Calculated properties

A neutral Pd vacancy (12-fold site) in BiPd7As2 (Fmmm, #69) (relative to the pure elements, supercell of 30 atoms) was studied in r2SCAN+SOC (remark: doubtful: it includes the strain energy of another functional's geometry), where its formation energy equals 0.72 eV.
A neutral P vacancy (next to 3 Al and 1 In) in AlIn2PAs2 (P3m1, #156) (relative to the pure elements, supercell of 48 atoms) was studied in DFT (PBEsol) (remark: doubtful), where its formation energy equals 2.97 eV.
Neutral antisite Nb on the Hf sublattice in NbHfN2 (Pbcm, #57) (relative to the pure elements, supercell of 32 atoms) was studied in r2SCAN+SOC (remark: doubtful: it includes the strain energy of another functional's geometry), where its formation energy equals 1.18 eV.
Within BEEF-vdW, a neutral Rh vacancy in In2Cu2NiRhZr2 (P-4m2, #115) (relative to the pure elements, supercell of 32 atoms) (remark: doubtful: it includes the strain energy of another functional's geometry) is found to have a formation energy of 1.50 eV.
A neutral Pd vacancy in GaCuPdO4 (Imma, #74) (relative to the pure elements, supercell of 28 atoms) was studied in SevenNet-0+D3(BJ) (machine-learned potential), where its formation energy equals 1.61 eV.
Within HSE06 hybrid DFT, a neutral Nb-on-Ti antisite in TiNb3CN3 (Pm-3m) (32-atom cell, from the pure elements) (remark: doubtful: it includes the strain energy of another functional's geometry) is found to have a formation energy of 1.27 eV.
A neutral O vacancy (site 2 of 7) in Zn4CdMg2O7 (R3m, #160) (relative to the pure elements, supercell of 42 atoms) was studied in DFT (PBEsol), where its formation energy equals 3.85 eV.
A neutral Ag vacancy in Rb2AgBr3Cl (Amm2) (28-atom cell, from the pure elements) was studied in PET-MAD-S 1.6 (machine-learned potential), where its formation energy equals 2.19 eV.
Within r2SCAN meta-GGA, a neutral Zn vacancy (next to 1 Ca, 6 Co and 7 Zn) in Zn7Co5Ca (C2, #5) (relative to the pure elements, supercell of 26 atoms) is found to have a formation energy of 1.45 eV.
A neutral Al-on-Ti antisite (site 2 of 3) in Ti5Al2N3 (R-3m) (40-atom cell, from the pure elements) was studied in r2SCAN+rVV10, where its formation energy equals 2.07 eV.
Neutral antisite Pt on the Se sublattice (site 2 of 3) in a sheet of Ta2PtSe6 (relative to the pure elements, supercell of 27 atoms) was studied in r2SCAN meta-GGA, where its formation energy equals 1.81 eV.
A neutral Si vacancy (site 3 of 3) in Ge4Si3 (I-4m2, #119) (28-site supercell, μ_Si at the Si-rich limit) was studied in DFT-LDA (remark: doubtful: it includes the strain energy of another functional's geometry), where its formation energy equals 2.70 eV.
Within DFT (PBEsol), a neutral Y vacancy (site 4 of 4) in Y8C4Bi (C2/m, #12) (relative to the pure elements, supercell of 26 atoms) is found to have a formation energy of 3.24 eV.
Within r2SCAN meta-GGA, neutral antisite Sc on the Zn sublattice in VZnScO4 (Imma, #74) (relative to the pure elements, supercell of 28 atoms) (remark: doubtful: the reference from which the result counts may be unsound) is found to have a formation energy of -4.20 eV.
Within r2SCAN meta-GGA, a neutral Rh vacancy in Ca6RhPt (P-31c) (32-atom cell, from the pure elements) is found to have a formation energy of 1.03 eV.
A neutral Sr vacancy (site 2 of 2) in ordered Sr0.8Ca0.2Te (I4/mmm, #139) (relative to the pure elements, supercell of 30 atoms) was studied in MACE-MPA-0+D3(BJ) (machine-learned potential), where its formation energy equals 5.09 eV.
Neutral antisite Ag on the Ca sublattice in Ag3Ca3As2Sb (P31m, #157) (relative to the pure elements, supercell of 27 atoms) was studied in r2SCAN meta-GGA, where its formation energy equals 3.11 eV.
Within HSE06 hybrid DFT, neutral antisite P on the As sublattice (site 1 of 2) in In8PAs6Sb (Fmm2, #42) (relative to the pure elements, supercell of 32 atoms) (remark: doubtful: it includes the strain energy of another functional's geometry) is found to have a formation energy of 0.11 eV.
Within r2SCAN meta-GGA, a neutral Na self-interstitial in SnNa2F6 (P4_2/mnm, #136) (relative to the pure elements, supercell of 36 atoms) (remark: doubtful) is found to have a formation energy of -0.11 eV.
A neutral Al vacancy in TaIrCoAl (P4mm) (32-atom cell, from the pure elements) was studied in r2SCAN+rVV10, where its formation energy equals 3.94 eV.
Within r2SCAN+rVV10, a neutral Ge self-interstitial in ordered Ge0.6Si0.4 (Imm2, #44) (30-site supercell, μ_Ge at the Ge-rich limit) (remark: doubtful) is found to have a formation energy of 4.49 eV.
Within DFT-LDA, a neutral Au vacancy (next to 8 Au and 4 Zn) in Zn4Ag4Au5 (P-1, #2) (relative to the pure elements, supercell of 26 atoms) (remark: doubtful: it includes the strain energy of another functional's geometry) is found to have a formation energy of 1.50 eV.
Neutral antisite Cu on the Ru sublattice in ZnCu2RuSc4 (R-3m, #166) (relative to the pure elements, supercell of 32 atoms) was studied in r2SCAN meta-GGA, where its formation energy equals 0.84 eV.
A neutral S vacancy (site 8 of 8) in ordered Cd0.875Hg0.125S (P3m1, #156) (relative to the pure elements, supercell of 48 atoms) was studied in r2SCAN+rVV10, where its formation energy equals 2.29 eV.